Calculated properties

With RPBE, we obtain for Cr on Ru's site in hcp Ru (P63/mmc) (remark: the same calculation in PBEsol missed its lab check) a relaxation volume of -1.8 Å³, a slope of the formation energy with tensile biaxial strain in the (001) plane of 48 meV/% and a slope of the formation energy with tensile strain under uniaxial stress along [100] of 18 meV/%.
With DFT-HSE06, we obtain for a H_i-H_i pair in monoclinic ZrO2 (q = +1, S = 1/2, approximately C1 symmetry) (remark: this charge is never the stable one) a net spin on all the H atoms of 0.01 electrons, a net spin on all the O atoms of 0.29 electrons and a net spin on all the Zr atoms of 0.69 electrons.
With HSE06 on r²SCAN geometries, we obtain for an O atom (bonded to 1 In, 1 Ga and 1 Zn; 3.47 Å from the defect) at an O vacancy holding one H (charge +1; as H on metal; the missing O was bonded to 2 In and 1 Ga; nearest metals In at 2.0 Å, In at 2.1 Å, Ga at 3.0 Å, In at 3.3 Å and Zn at 3.3 Å) in amorphous In-Ga-Zn oxide (In:Ga:Zn = 1:2:1) (remark: such values missed their lab check; a learned potential made the glass) a quadrupole coupling C_Q of ¹⁷O of 5.39 MHz.
With ωB97M-V//ωB97X-D3(BJ), we obtain for the gas-phase dissociation Zr(NMe2)4⁺ → Zr(NMe2)3 + NMe2⁺ (remark: not checked against measurements; a ground state's spin is unsure; the ion is taken intact, though it has a lower isomer) a dissociation energy at 0 K of 5.82 eV.